Calculated properties

At the r2SCAN meta-GGA level, orthorhombic AlInZrMg (space group Pmmm) shows a mean Bader charge (Mg) of 1.49 e, a mean Bader charge (Zr) of 0.73 e, a mean Bader charge (In) of -1.38 e and a mean Bader charge (Al) of -0.85 e.

At the r2SCAN meta-GGA level, Sc2Zr3Zn3 (space group Immm) shows a mean Bader basin volume (Sc) of 14.5 Å³, a mean Bader basin volume (Zr) of 20.6 Å³ and a mean Bader basin volume (Zn) of 22.2 Å³.

At the r2SCAN+rVV10 level, monoclinic Ba$_{2}$GeSe$_{4}$ (space group P2$_{1}$/m) shows an elastic constant (C11) of 51.0 GPa, an elastic constant (C12) of 15.2 GPa, an elastic constant (C13) of 26.0 GPa, an elastic constant (C22) of 62.8 GPa, an elastic constant (C23) of 17.4 GPa and an elastic constant (C33) of 59.6 GPa.

According to GW (G0W0@r2SCAN), portlandite (calcium hydroxide) has a computed band gap of 7.63 eV.

According to r2SCAN+rVV10, monoclinic K$_{2}$TeSe$_{3}$ (space group P2$_{1}$/c) has a hole mass (at 10° from c) of 6.1 m_e, a hole mass (at 10° from the normal to the bc plane) of 7.0 m_e and a hole mass (along b) of 7.2 m_e.

At the r2SCAN+rVV10 level, monoclinic Bi$_{2}$AgBa$_{2}$ (space group C2/m) shows a mean Bader charge (Ba) of 1.27 e, a mean Bader charge (Ag) of -0.40 e and a mean Bader charge (Bi) of -1.07 e.

At the r2SCAN meta-GGA level, ScPd6Pt (space group P4/mmm) shows an electrons per atom (filled shells, Sc 3d) of 1.6, a band centre from the Fermi level (filled shells, Sc 3d) of -2.66 eV, an electrons per atom (filled shells, Pd 4d) of 9.3, a band centre from the Fermi level (filled shells, Pd 4d) of -2.64 eV, an electrons per atom (filled shells, Pt 5d) of 9.0 and a band centre from the Fermi level (filled shells, Pt 5d) of -2.62 eV.

According to r2SCAN meta-GGA, hexagonal Al$_{3}$Au$_{2}$Y$_{3}$ (space group P$\bar{6}$2m) has a unscreened plasma energy of free electrons of 3.98 eV, a least unscreened plasma energy over polarisations of 2.80 eV, a lowest plasmon of 13.72 eV, a plasmonic quality −ε1/ε2 at 633 nm of 0.64, a sunlight absorbed by an opaque piece of 35 % and a daylight through a 10 nm film of 31 %.

According to r2SCAN+rVV10, Sr8P5F (space group I-4) has a mean Bader charge (Sr) of 1.39 e, a mean Bader charge (P) of -2.04 e and a mean Bader charge (F) of -0.94 e.

At the r2SCAN meta-GGA level, trigonal Pd$_{2}$YLiP$_{2}$ (space group P$\bar{3}$m1) shows a field gradient Vzz (Li) of 0.06 ×10²¹ V/m², a field gradient's asymmetry (Li) of 0.00, a quadrupole coupling size (Li) of 0.063 MHz, a highest NQR line (Li) of 0.031 MHz, a field gradient Vzz (Y) of 0.20 ×10²¹ V/m² and a field gradient's asymmetry (Y) of 0.00.

At the r2SCAN+U level, trigonal CrGdTeO$_{6}$ (space group P$\bar{3}$1c) shows an elastic constant (C11) of 293 GPa, an elastic constant (C12) of 131 GPa, an elastic constant (C13) of 105 GPa, an elastic constant (C33) of 194 GPa, an elastic constant (C44) of 81.6 GPa and an elastic constant (C15) of 23.8 GPa.

At the r2SCAN meta-GGA level, V2AuC (space group R-3m) shows a formation energy of -0.43 eV/atom.

According to r2SCAN meta-GGA, MgPd2Au (space group P4/mmm) has a mean interband ε2 from 800 to 2500 nm of 16.

At the r2SCAN meta-GGA level, hexagonal Y(OH)3 (space group P63/m) shows a bulk over shear modulus of 2.35, a longitudinal sound speed of 5.78 km/s, a transverse sound speed of 3.02 km/s, a mean sound speed of 3.37 km/s, a Debye temperature of 490 K and a minimum lattice thermal conductivity of 1.6 W/(m K).

At the r2SCAN meta-GGA level, triclinic Ti$_{2}$Zr$_{13}$ (space group P$\bar{1}$) shows a resistivity times mean free path along worst axis of 20.1 ×10⁻¹⁶ Ω m².

At the r2SCAN meta-GGA level, monoclinic Co$_{2}$Y$_{3}$La$_{2}$ (space group C2/m) shows a mean Bader basin volume (La) of 37.6 Å³, a mean Bader basin volume (Y) of 23.6 Å³ and a mean Bader basin volume (Co) of 28.3 Å³.

At the r2SCAN meta-GGA level, rhombohedral Ga$_{4}$Pd$_{2}$NiSr (space group R$\bar{3}$m) shows a states at the Fermi level of 0.34 per eV per atom.

At the HSE06 hybrid DFT level, AgIrVO6 (space group P-31c) shows a sizes of the largest moments within atomic spheres (Ir) of 1.05 μB and a sizes of the largest moments within atomic spheres (O) of 0.19 μB.

According to r2SCAN meta-GGA, FeB-type PtNd has a mean interband ε2 from 800 to 2500 nm of 31.

At the r2SCAN meta-GGA level, orthorhombic Au$_{3}$Mg (space group Cmcm) shows an interband ε2 (3 eV) of 6.5 and an interband ε2 (5 eV) of 4.4.

At the r2SCAN meta-GGA level, NaPtIn5 (space group P4/mmm) shows a states at the Fermi level of 0.36 per eV per atom.

At the r2SCAN meta-GGA level, hexagonal Sc$_{4}$NiC$_{2}$Bi (space group P$\bar{6}$m2) shows a formation energy of -0.57 eV/atom.

At the r2SCAN+rVV10 level, orthorhombic Bi$_{2}$Tl$_{5}$Cs (space group Immm) shows a states at the Fermi level of 0.40 per eV per atom.

At the r2SCAN meta-GGA level, Rb3Tl3PbO8 (space group R-3m) shows an electron density of states mass of 0.35 m_e, an effective density of conduction states at 300 K of 5.2e+18 per cm³, a distance to the next conduction band of 2.30 eV, a hole mass of 2.9 m_e, a hole density of states mass of 4.7 m_e and an effective density of valence states at 300 K of 2.6e+20 per cm³.